Calculated properties

Within r2SCANh, TlSr7Ag8SiO4(AsO4)7 [Cm, #8] is found to have a net magnetization of 0.00 Bohr magnetons per atom.
Ba2Ac2GeSe2S [Pmma, #51] was studied in r²SCAN, where its net magnetization equals 0.00 Bohr magnetons per atom.
MoN [Pm-3m] was studied in r²SCAN, where its net magnetization equals 0.00 Bohr magnetons per atom.
Within r²SCAN, PtIn [P4/mmm, #123] is found to have a net magnetization of 0.00 Bohr magnetons per atom.
Within r²SCAN, Sc4Ti2Cu8Be12Zn3 [I4/mmm, #139] is found to have a net magnetization of 0.00 Bohr magnetons per atom.
RbV7O16 [P1, #1] was studied in r²SCAN (remark: the magnetic order is undecided), where its net magnetization equals 0.00 Bohr magnetons per atom.
Cs4Rb8Cu12V7SbO32 [R3m] was studied in r²SCAN, where its net magnetization equals 0.00 Bohr magnetons per atom.
Cs2Rb3Ti8O18 [Pm, #6] was studied in r²SCAN (remark: the magnetic order is undecided), where its net magnetization equals 0.03 Bohr magnetons per atom.